C on Si's site near the interface of nitrided SiO2 on 4H-SiC(11-20), 2.3 Å into the 4H-SiC from interface 1, at a site bonded to 3 C + 1 N by HSE06 (remark: one site in one model; one charge is only metastable; this method missed its lab check) => (+1/0) charge transition level above the VBM of 4H-SiC -0.30 eV, E$_{CBM}$ − ε(+1/0) in 4H-SiC 3.43 eV, trap energy E$_T$ − E$_V$ for the +1/0 transition, with respect to the a-SiO$_2$ valence band 2.24 eV, energy from the +1/0 transition level up to the amorphous SiO$_2$ CBM 5.23 eV, (0/-1) charge transition level above the VBM of 4H-SiC 3.45 eV, E$_{CBM}$ − ε(0/-1) in 4H-SiC -0.31 eV